First-principles data

one-shot HSE06 on r2SCAN+rVV10 orbitals and geometries run on free-standing (011) slab of antipolar orthorhombic (Pbca) Hf₀.₅Zr₀.₅O₂ with 12 cation layers, indices in the a, b, c = 10.0, 5.2, 5.1 Å setting, Hf/Zr alternating plane by plane, adsorbate-free (remark: not checked against measurements; the k-mesh can miss a band edge) finished: electron affinity from the bulk band edge for the surface with the higher vacuum level = 1.98 eV, electron affinity (EA) based on the bulk conduction band edge, on the side where the vacuum level is lower = 1.86 eV